Compound; Case; Theory; Bromine height increase Δh at 16.46 fs [angstrom]; Bromine height increase Δh at 35.04 fs [angstrom]; Bromine height increase Δh at 56.96 fs [angstrom]; Bromine height increase Δh at 78.82 fs [angstrom]; Bromine height increase Δh at 110.67 fs [angstrom]; Bromine height increase Δh at 152.52 fs [angstrom]
Br/Cu(110) at a coverage of 11.2 atoms/nm²; recoil ejection of Br from the surface, outward normal impulse on an outermost bromine atom bound to the surface via 2 copper neighbors, recoil energy 4.446 eV, one trajectory in a 0.72 nm² simulation cell at 0 K; r²SCAN molecular dynamics; 0.53; 1.06; 1.59; 2.02; 2.53; 3.06